Simulation summary

Ca4Bi9CdSbO30 (space group P3)
functional: G₀W₀@r2SCAN
calculated fundamental band gap from G₀W₀: 2.71 eV

NaPrTe2 (space group Fd-3m)
functional: G₀W₀@r2SCAN
remark: 4f levels left out
calculated fundamental band gap from G₀W₀: 2.27 eV

Ga₉Sb₂IO₂₀F₄ (space group C2/m)
functional: G₀W₀@r2SCAN
calculated fundamental band gap from G₀W₀: 3.12 eV

CsCaNdTe₃ (space group Pmmn)
functional: G₀W₀@r2SCAN
remark: 4f levels left out
calculated fundamental band gap from G₀W₀: 2.53 eV

GaO (space group P6̄m2)
functional: G₀W₀@r2SCAN
calculated fundamental band gap from G₀W₀: 2.58 eV

Cs₄Li₃MgSbTe₃ (space group C2/m)
functional: G₀W₀@r2SCAN
calculated fundamental band gap from G₀W₀: 2.93 eV

ZnSbO₃F (space group Immm)
functional: G₀W₀@r2SCAN
calculated fundamental band gap from G₀W₀: 3.70 eV

RbK₂NaMg₆Sn₂O₁₂ (space group C2/m)
functional: G₀W₀@r2SCAN
calculated fundamental band gap from G₀W₀: 6.06 eV

TlGa₃(BO₃)₄ (space group R3̄c)
functional: G₀W₀@r2SCAN
calculated fundamental band gap from G₀W₀: 5.42 eV

BiInHf2Ti4O16 (space group P2/c)
functional: G₀W₀@r2SCAN
calculated fundamental band gap from G₀W₀: 3.15 eV

CsAl₃Sb₂Te₂ (space group I4̄m2)
functional: G₀W₀@r2SCAN
calculated fundamental band gap from G₀W₀: 2.25 eV

RbLaSi₂Te₂O₁₂ (space group P3̄)
functional: G₀W₀@r2SCAN
calculated fundamental band gap from G₀W₀: 6.58 eV

GeAs₂O₇ (space group P2₁/c), atoms: as cut
functional: G₀W₀@r2SCAN
calculated fundamental band gap from G₀W₀: 5.99 eV

Pb2TiO4 (space group P42/mbc), atoms: as cut, against: water
functional: G₀W₀@r2SCAN
calculated fundamental band gap from G₀W₀: 2.94 eV

LiMoO₃ (space group P1̄), against: TiO2
functional: G₀W₀@r2SCAN
calculated fundamental band gap from G₀W₀: 2.47 eV

Na₂BeI₄ (space group I4̄2m)
functional: G₀W₀@r2SCAN
calculated fundamental band gap from G₀W₀: 6.49 eV